r2SCAN predicts that B6Sb [R-3m] has a bulk over shear modulus of 1.15, a longitudinal sound speed of 9.20 km/s, a transverse sound speed of 5.84 km/s, a mean sound speed of 6.42 km/s, a Debye temperature of 878 K and a minimum lattice thermal conductivity of 2.4 W/(m K). r2SCAN+rVV10 shifted to the HSE06 gap predicts that CdPb$_{2}$O$_{2}$At$_{2}$ [C2/m, no. 12] has a refractive index at 589 nm (at 43° from c) of 2.63, a refractive index at 589 nm (along b) of 2.77 and a refractive index at 589 nm (at 11° from a) of 2.90.